Computed values

## VPO3, sheet
WC results
remark: doubtful
EA: 4.9 eV

## WSeTe, isolated sheet, -2.4% biaxial strain in its plane
r2SCAN+rVV10 results
EA: 3.5 eV

## Sb$_4$S$_3$SeTe$_2$, isolated sheet, +1% uniaxial strain along a shortest lattice vector
SCAN results
remark: doubtful
EA: 4.6 eV

## ordered GeS$_{0.5}$Se$_{0.5}$, isolated sheet
DFT-PBEsol results
EA: 3.4 eV

## tungsten disulphide (WS$_2$), isolated sheet
hybrid DFT (HSE06) results
EA: 5.8 eV

## BiSbTe$_3$, isolated sheet
DFT-PBEsol results
EA: 4.6 eV

## ScSbSe$_2$Te, isolated sheet
DFT (r2SCAN) results
remark: doubtful
EA: 4.9 eV

## SnPt$_2$SSe$_5$, isolated sheet, -0.5% uniaxial strain in its plane, at right angles to a shortest lattice vector
DFT-PBEsol results
remark: doubtful: the k-points may have missed a band edge, or a crossing of bands
EA: 4.6 eV

## germanium(II) sulfide (GeS), isolated sheet, -1.5% biaxial strain in its plane
HSE06@PBE results
EA: 3.1 eV

## tin diiodide (SnI$_2$), isolated sheet, on the lattice of GeI2
PBE0@PBE results
EA: 2.7 eV

## BiSbSe$_3$, isolated sheet, +4% biaxial strain in its plane
hybrid DFT (HSE06) results
remark: doubtful
EA: 5.4 eV

## BiIn3Se2Te4, sheet
DFT (LDA) results
remark: doubtful
EA: 5.1 eV

## CaH2O2, sheet, +1.5% biaxial strain in its plane
DFT-PBEsol results
EA: 0.3 eV

## Sb$_2$SeTe$_2$, isolated sheet
HSE06@PBE results
remark: doubtful
EA: 4.4 eV

## bismuth telluride iodide (BiTeI), isolated sheet, +0.75% biaxial strain in its plane
DFT-PBE results
remark: doubtful
EA: 4.2 eV

## Pt2SSe3, sheet, +4.8% biaxial strain in its plane
DFT-PBEsol results
remark: doubtful
EA: 4.8 eV

## CuBr, sheet
PBEsol+SOC results
EA: 3.6 eV

## bismuth trisulfide (Bi$_2$S$_3$), isolated sheet, -2% biaxial strain in its plane
WC results
EA: 5.3 eV

## TiS2, sheet
DFT (r2SCAN) results
EA: 5.8 eV

## GST-124 (GeSb$_2$Te$_4$), isolated sheet, +2% uniaxial strain along a shortest lattice vector
DFT-PBE results
EA: 4.3 eV

## Sn3S2Se4, sheet
hybrid DFT (HSE06) results
remark: doubtful
EA: 4.9 eV

## Sn$_2$GeSe$_6$, isolated sheet
HSE06@PBE results
EA: 5.2 eV

## ordered W$_{0.5}$Mo$_{0.5}$S$_2$, isolated sheet, +1.5% uniaxial strain along a shortest lattice vector, other dimensions held
hybrid DFT (HSE06) results
EA: 4.1 eV

## Sb2SSeTe, sheet
DFT-PBE results
remark: doubtful
EA: 5.0 eV